Relaxed structures from a DFT study of the aqueous cleavage of the Si-N bond of Si(NH2)2F-N(SiH3)2 (a cluster model of silicon nitride) by H3PO4 with H3O⁺; 3 further explicit waters, its parts already together

They can include metastable forms and fragments. Learned potentials proposed many of the starting structures.

The reactants' complex (1 F, 22 H, 3 N, 8 O, 1 P and 3 Si atoms, charge +1, singlet), relaxed in B3LYP-D4 in a continuum of water:
38
pbc="F F F"
N 1.02 1.53 2.018
Si 0.053 2.287 0.884
N -1.604 1.561 0.748
F -0.319 3.748 1.449
N 0.766 2.311 -0.65
Si -0.093 2.643 -2.151
Si 2.52 2.145 -0.778
O -0.898 -2.023 -2.865
P -0.78 -1.458 -1.415
O -1.674 -0.28 -1.246
O -1.148 -2.661 -0.466
O 0.744 -1.142 -1.209
O 1.559 -1.303 1.245
O 0.708 -3.934 -3.562
O -0.89 -2.159 2.096
O -2.198 0.032 3.075
H 0.951 1.76 3.007
H 1.367 0.579 1.864
H -2.339 2.246 0.528
H -1.881 1.092 1.64
H 0.094 1.538 -3.116
H -1.526 2.822 -1.828
H 0.431 3.892 -2.754
H 2.98 0.819 -0.318
H 3.21 3.204 -0.007
H 2.827 2.302 -2.22
H -0.259 -2.773 -3.116
H -1.649 0.814 -0.001
H -1.108 -2.467 0.525
H 0.768 -1.698 1.686
H 1.097 -1.194 -0.255
H 2.288 -1.927 1.383
H 0.74 -4.641 -2.897
H 1.625 -3.621 -3.633
H -1.396 -1.401 2.484
H -1.033 -2.915 2.686
H -3.14 -0.098 3.272
H -1.812 0.369 3.9

The products' complex (1 F, 22 H, 3 N, 8 O, 1 P and 3 Si atoms, charge +1, singlet), relaxed in B3LYP-D4 in a continuum of water:
38
pbc="F F F"
N 1.851 -2.114 -1.301
Si -0.065 -2.264 -1.111
N -1.973 -2.516 -1.087
F -0.017 -3.343 -2.34
N -0.67 1.989 1.095
Si -1.145 0.513 2.053
Si 0.019 3.432 1.964
O -0.793 1.449 -2.7
P 0.416 0.622 -2.085
O 1.001 1.369 -0.901
O 1.343 0.233 -3.184
O -0.317 -0.676 -1.491
O 0.001 -2.763 0.438
O -2.576 2.467 -0.944
O 2.757 0.021 0.653
O 2.115 -2.269 2.011
H 2.284 -1.467 -0.622
H 2.105 -1.761 -2.231
H 3.653 0.349 0.486
H -2.409 -2.29 -1.987
H -2.017 -0.286 1.177
H 0.111 -0.167 2.406
H -1.859 1.009 3.247
H -1.08 4.014 2.757
H 1.103 2.908 2.818
H 0.513 4.349 0.919
H -2.424 -1.921 -0.384
H -3.405 1.963 -0.909
H 0.035 1.7 0.332
H -1.487 2.285 0.509
H -2.236 -3.482 -0.866
H 0.81 -2.633 1.004
H -2.84 3.378 -1.152
H 1.789 -2.084 2.905
H -1.446 1.819 -2.044
H 2.151 0.583 0.105
H 2.386 -1.393 1.648
H 2.316 -3.02 -1.186

An intermediate (1 F, 22 H, 3 N, 8 O, 1 P and 3 Si atoms, charge +1, singlet), relaxed in B3LYP-D4 in a continuum of water:
38
pbc="F F F"
N -1.063 -0.665 1.476
Si -0.788 0.192 -0.24
N -0.63 0.832 -2.049
F -2.449 0.476 -0.308
N -0.394 1.786 0.483
Si -1.641 2.981 0.611
Si 1.2 2.079 1.099
O 2.877 -0.908 -1.687
P 1.874 -1.434 -0.609
O 2.798 -1.669 0.639
O 1.129 -2.659 -1.036
O 0.904 -0.278 -0.26
O -1.201 -1.491 -1.019
O 2.238 1.391 -2.711
O 1.299 -2.08 2.744
O -3.182 -2.67 0.221
H -0.22 -1.112 1.868
H -1.371 0.026 2.166
H 2.611 2.127 -2.198
H -0.911 0.133 -2.743
H -2.712 2.616 1.577
H -1.046 4.26 1.077
H -2.289 3.25 -0.7
H 1.636 1.052 2.079
H 1.184 3.379 1.821
H 2.248 2.189 0.052
H 0.336 1.11 -2.28
H 2.284 -1.882 1.481
H 1.621 -1.655 3.555
H -0.425 -2.125 -1.081
H -1.223 1.651 -2.208
H -1.991 -1.981 -0.636
H 2.524 1.54 -3.627
H -3.169 -3.64 0.19
H 2.659 -0.007 -2.101
H 1.144 -3.008 2.984
H -4.071 -2.418 -0.076
H -1.791 -1.388 1.447

An intermediate (1 F, 22 H, 3 N, 8 O, 1 P and 3 Si atoms, charge +1, singlet), relaxed in B3LYP-D4 in a continuum of water:
38
pbc="F F F"
N 0.349 1.803 -0.475
Si 0.936 0.07 0.173
N 1.115 0.858 1.938
F 2.53 0.546 -0.137
N 0.783 -0.633 -1.66
Si 2.097 -0.121 -2.798
Si 0.497 -2.428 -1.678
O -2.431 -1.679 1.641
P -2.15 -0.287 0.984
O -2.144 0.716 2.207
O -3.16 0.056 -0.055
O -0.721 -0.333 0.419
O 1.409 -1.476 0.766
O -0.255 -2.822 2.393
O -1.688 0.674 -2.32
O -1.379 3.146 1.535
H -0.178 2.335 0.238
H 1.123 2.401 -0.776
H 0.421 -2.35 1.835
H 1.818 0.343 2.476
H 3.354 -0.78 -2.401
H 2.183 1.35 -2.788
H 1.685 -0.593 -4.14
H -0.537 -2.821 -0.713
H 0.008 -2.703 -3.052
H 1.787 -3.115 -1.488
H 1.418 1.838 1.938
H -1.929 1.67 1.97
H -2.164 0.619 -3.161
H 2.363 -1.628 0.82
H 0.248 0.82 2.486
H -2.06 3.735 1.171
H -0.018 -2.623 3.312
H -0.107 -0.234 -2.038
H -0.976 3.642 2.266
H -2.334 0.437 -1.613
H -1.592 -2.153 1.996
H -0.302 1.721 -1.269

An intermediate (1 F, 22 H, 3 N, 8 O, 1 P and 3 Si atoms, charge +1, singlet), relaxed in B3LYP-D4 in a continuum of water:
38
pbc="F F F"
N -1.737 0.026 0.755
Si -0.537 1.282 0.053
N -0.297 1.353 -1.685
F -1.9 2.308 -0.099
N 0.223 2.28 1.247
Si -0.386 3.903 1.495
Si 1.567 1.676 2.19
O 2.606 -1.585 0.537
P 1.157 -1.437 -0.031
O 0.302 -2.292 0.976
O 1.018 -1.913 -1.445
O 0.756 0.041 0.173
O -2.803 -1.819 -1.222
O -0.932 -0.932 -2.777
O -1.471 -3.931 -0.072
O 4.43 -0.055 -0.489
H -1.295 -0.647 1.392
H -2.492 0.492 1.268
H -1.745 -1.288 -2.283
H -0.775 0.048 -2.395
H -0.515 4.645 0.218
H -1.687 3.933 2.207
H 0.6 4.629 2.333
H 1.26 0.386 2.85
H 1.82 2.667 3.266
H 2.82 1.546 1.41
H 0.68 1.292 -1.979
H -0.343 -2.949 0.568
H -1.1 -4.574 -0.699
H -2.455 -2.663 -0.845
H -0.734 2.149 -2.15
H -3.717 -1.988 -1.498
H -0.144 -1.429 -2.348
H 4.379 -0.017 -1.458
H 3.309 -0.982 0.118
H -1.936 -4.462 0.595
H 4.273 0.858 -0.196
H -2.201 -0.549 0.02

An intermediate (1 F, 22 H, 3 N, 8 O, 1 P and 3 Si atoms, charge +1, singlet), relaxed in B3LYP-D4 in a continuum of water:
38
pbc="F F F"
N 0.837 -1.24 -1.756
Si -0.543 -0.447 -1.086
N -1.419 -1.314 0.317
F -1.597 -1.264 -2.151
N -1.19 1.114 -1.477
Si -2.686 1.205 -2.379
Si -0.345 2.577 -1.027
O 0.498 0.318 0.226
P 1.636 0.146 1.225
O 1.533 1.194 2.34
O 1.58 -1.27 1.882
O 3.015 0.361 0.556
O -2.679 0.784 1.814
O -0.665 1.926 3.23
O 4.237 -1.714 -0.226
O 1.862 -3.1 0.066
H 0.718 -1.65 -2.681
H 1.742 -0.774 -1.698
H 4.513 -1.661 -1.156
H -0.784 -1.832 0.935
H -3.149 2.615 -2.33
H -2.54 0.832 -3.808
H -3.747 0.371 -1.766
H -0.536 2.961 0.391
H -0.9 3.674 -1.86
H 1.105 2.497 -1.322
H -1.904 -0.612 0.917
H -1.416 1.54 2.708
H 1.678 -2.065 1.249
H -3.412 0.507 2.388
H -2.128 -1.977 -0.012
H -3.076 1.408 1.184
H -0.749 2.888 3.139
H 3.528 -0.477 0.207
H 0.576 1.5 2.693
H 3.538 -2.405 -0.197
H 1.482 -3.99 0.135
H 1.387 -2.625 -0.671

An intermediate (1 F, 22 H, 3 N, 8 O, 1 P and 3 Si atoms, charge +1, singlet), relaxed in B3LYP-D4 in a continuum of water:
38
pbc="F F F"
N -1.749 -0.187 1.278
Si -0.869 0.389 -0.366
N -0.056 0.891 -2.062
F -2.384 0.874 -0.967
N -0.529 2.032 0.328
Si -1.635 3.318 -0.014
Si 0.853 2.286 1.339
O 3.112 -0.713 -0.257
P 1.72 -1.332 0.098
O 1.896 -2.176 1.323
O 1.252 -2.163 -1.161
O 0.692 -0.198 0.27
O -1.147 -1.254 -1.017
O 2.928 1.263 -1.946
O -0.108 -3.199 2.402
O -1.701 -3.429 0.494
H -2.109 0.609 1.809
H -2.541 -0.809 1.096
H 3.447 1.204 -2.764
H 0.957 1.067 -1.987
H -1.096 4.587 0.54
H -1.82 3.536 -1.475
H -2.982 3.125 0.586
H 0.89 1.387 2.522
H 0.788 3.673 1.873
H 2.156 2.172 0.635
H -0.472 1.754 -2.424
H 0.762 -2.784 1.979
H 0.116 -4.067 2.78
H -1.824 -1.283 -1.709
H -0.175 0.184 -2.792
H 0.27 -1.982 -1.32
H 3.195 2.097 -1.526
H -1.511 -2.651 -0.098
H 3.09 0.036 -0.938
H -0.793 -3.344 1.604
H -1.512 -4.219 -0.037
H -1.114 -0.694 1.901

An intermediate (1 F, 22 H, 3 N, 8 O, 1 P and 3 Si atoms, charge +1, singlet), relaxed in B3LYP-D4 in a continuum of water:
38
pbc="F F F"
N -1.877 -0.536 1.52
Si -1.038 0.347 0.01
N -0.221 1.163 -1.554
F -2.525 1.06 -0.388
N -0.537 1.751 1.048
Si -1.575 3.134 1.114
Si 0.934 1.689 1.956
O 2.736 -1.329 -0.59
P 1.356 -1.691 -0.011
O 1.7 -2.525 1.249
O 0.529 -2.507 -1.039
O 0.532 -0.464 0.38
O -1.46 -1.083 -0.959
O 0.337 -0.735 -3.803
O -0.064 -2.379 3.105
O 2.815 -0.215 -2.829
H -1.23 -1.123 2.066
H -2.279 0.142 2.173
H 0.172 -0.651 -4.755
H -0.142 0.533 -2.366
H -0.935 4.185 1.946
H -1.821 3.737 -0.224
H -2.901 2.849 1.728
H 0.999 0.548 2.906
H 1.027 2.924 2.779
H 2.16 1.653 1.114
H 0.725 1.496 -1.347
H 1.004 -2.513 2
H 0.294 -1.975 3.913
H -0.411 -2.017 -1.155
H -0.753 1.982 -1.862
H -2.129 -0.955 -1.646
H 0.09 -1.646 -3.577
H 1.932 -0.377 -3.254
H 2.764 -0.849 -1.529
H -0.453 -3.223 3.387
H 2.882 0.748 -2.728
H -2.639 -1.149 1.218

An intermediate (1 F, 22 H, 3 N, 8 O, 1 P and 3 Si atoms, charge +1, singlet), relaxed in B3LYP-D4 in a continuum of water:
38
pbc="F F F"
N -1.533 -0.024 2.074
Si -0.696 0.753 0.523
N -0.09 1.223 -1.258
F -2.2 0.853 -0.103
N -0.014 2.12 1.309
Si -0.935 3.556 1.694
Si 1.684 2.088 1.745
O 2.286 -2.014 -0.099
P 0.746 -1.876 -0.215
O 0.221 -3.039 0.684
O 0.198 -1.864 -1.604
O 0.361 -0.538 0.524
O -2.579 -2.072 -1.614
O 1.725 -0.556 -3.503
O -2.323 -2.693 1.006
O 3.565 -0.356 -1.527
H -0.859 -0.174 2.831
H -2.29 0.551 2.46
H 1.988 -1.154 -4.22
H -0.34 0.51 -1.953
H -0.541 4.695 0.829
H -2.369 3.25 1.479
H -0.713 3.942 3.108
H 1.953 1.09 2.807
H 2.024 3.444 2.237
H 2.519 1.762 0.562
H 0.928 1.332 -1.317
H -0.785 -3.002 0.858
H -2.581 -2.529 0.059
H -1.604 -2.014 -1.743
H -0.5 2.106 -1.58
H -2.871 -2.788 -2.199
H 1.128 -1.086 -2.925
H 2.973 -0.329 -2.326
H 2.839 -1.332 -0.658
H -2.884 -3.414 1.328
H 3.509 0.528 -1.129
H -1.944 -0.948 1.854

An intermediate (1 F, 22 H, 3 N, 8 O, 1 P and 3 Si atoms, charge +1, singlet), relaxed in B3LYP-D4 in a continuum of water:
38
pbc="F F F"
N -1.187 1.446 0.295
Si -0.519 -0.314 0.663
N -2.123 -1.055 -0.114
F -1.304 -0.322 2.148
N 1.066 0.449 1.521
Si 0.791 1.165 3.169
Si 2.55 -0.605 1.479
O 1.198 0.886 -2.764
P 0.49 -0.375 -2.356
O 1.104 -1.694 -2.748
O -1.009 -0.395 -2.929
O 0.323 -0.354 -0.793
O 0.089 -1.984 1.015
O 1.468 2.41 -0.512
O 0.757 -3.439 -0.827
O -2.441 1.786 -2.352
H -1.756 1.492 -0.569
H -0.421 2.114 0.121
H 0.043 -4.046 -1.081
H -2.257 -2.033 0.161
H 0.543 0.072 4.125
H 2.047 1.867 3.517
H -0.322 2.127 3.079
H 2.463 -1.544 2.613
H 2.682 -1.28 0.181
H 3.68 0.328 1.687
H -2.978 -0.564 0.171
H 2.155 3.089 -0.577
H 0.368 -2.677 0.193
H 1.33 1.24 0.885
H -2.098 -1.043 -1.142
H -0.248 -2.46 1.791
H 1.461 1.925 -1.378
H -3.389 1.699 -2.541
H -2.174 2.624 -2.761
H 0.898 -2.82 -1.617
H -1.515 0.455 -2.803
H -1.765 1.832 1.048

A reactant or product on its own (1 F, 6 H, 2 N, 4 O, 1 P and 1 Si atoms, singlet), relaxed in B3LYP-D4 in a continuum of water:
15
pbc="F F F"
N 0.596 -0.092 1.623
Si -0.833 -0.182 0.686
N -2.037 0.895 1.109
F -1.248 -1.741 0.673
O -0.443 0.136 -0.9
P 0.907 0.168 -1.724
O 0.859 1.111 -2.851
O 1.194 -1.336 -2.14
O 2.032 0.454 -0.669
H 0.932 -0.942 2.081
H 0.711 0.706 2.25
H -2.397 0.956 2.06
H -2.687 1.276 0.424
H 0.679 -1.661 -2.899
H 1.736 0.254 0.277
